Simulation summary

Formula	Symmetry	Functional	Result
antimony(III) phosphate (SbPO4)	P21/m, no. 11	PBE+D3(BJ)	average distance from P to its 4 nearest neighbors 1.551 Å
In2Ga2AlAs4P	Cm, no. 8	PBEsol	average distance from P to its 4 nearest neighbors 2.439 Å; average distance from As to its 4 nearest neighbors 2.527 Å
In2Ga2SbP3	Fmm2, no. 42	PBEsol	average distance from P to its 4 nearest neighbors 2.472 Å
CdZnP2S6	C2, no. 5	PBE+D3(BJ)	average distance from P to its 4 nearest neighbors 2.089 Å
CsCrP2Te7	C2	PBE	average distance from P to its 4 nearest neighbors 2.543 Å
Ga8Al2AsP3Sb6	P1, no. 1	PBE	average distance from P to its 4 nearest neighbors 2.444 Å
Ga6PN5	Cm, no. 8	PBEsol	average distance from P to its 4 nearest neighbors 2.151 Å; average distance from N to its 4 nearest neighbors 1.898 Å
Al5SbPAs3	Cm	PBEsol	average distance from P to its 4 nearest neighbors 2.401 Å; average distance from Sb to its 4 nearest neighbors 2.624 Å
Ca2Be4AsP3	Cm, no. 8	PBE	average distance from P to its 4 nearest neighbors 2.249 Å; average distance from As to its 4 nearest neighbors 2.313 Å
Al6N4AsP	Cm, no. 8	PBE	average distance from P to its 4 nearest neighbors 2.332 Å; average distance from As to its 4 nearest neighbors 2.390 Å
In2Ga4Al6As3P9	P1, no. 1	PBEsol	average distance from P to its 4 nearest neighbors 2.404 Å
GaAlAsP	I212121	r2SCAN	average distance from P to its 4 nearest neighbors 2.374 Å